DFT results

[GGA-PBEsol] Zr3Nb2WN6 (space group Cmmm, no. 65): ΔH_f = -1.37 eV/atom
[HSE] ordered In0.5Ga0.5S0.25Se0.75 (space group P3m1, no. 156): computed minimum direct band gap = 1.398 eV
[GGA-PBEsol] Ru2Ni5Ge2Si2 (space group P3m1, no. 156): V/N = 12.5 Å³ per atom
[GGA-PBE] Cs2KInI6 (space group Fm-3m), -2.4% biaxial strain in the (001) plane: V/N = 46.3 Å³ per atom
[DFT-LDA] ordered Sb2Se1.5Te1.5, isolated sheet, biaxial in-plane strain ε = -1.5%: IP = 5.03 eV
[PET-OMAD-S (machine-learned potential)] TiMoCoAu (space group P4mm, no. 99), -0.8% (001) biaxial strain: strain energy = 1.773 meV/atom, mean in-plane stress (negative in compression) = -2.441 GPa
[MACE-MPA-0 (machine-learned potential)] rock-salt indium nitride (space group Fm-3m, no. 225), uniaxially strained by +0.75% along [001]: lowest q = 0 optical phonon frequency ν_opt (minus sign if imaginary) = 176.5 cm⁻¹
[r2SCAN+D3(BJ)] WReS2Se2 (space group Pm, no. 6): density of states N(E) averaged over approximately E_F ± 0.4 eV = 0.379 states/eV per atom